Computed values

Crystal, Space group, Case, Theory, Remark, Result
KNaH2S2, Pm, -0.5% biaxial strain in the (001) plane, DFT (PBE), without LO-TO splitting, highest-frequency Γ mode without LO–TO splitting 2570 cm-1
MoSeTe, P-6m2, -4.5% biaxial strain in the (0001) plane, GW (G0W0 from PBE), -, computed Eg (direct) 1.075 eV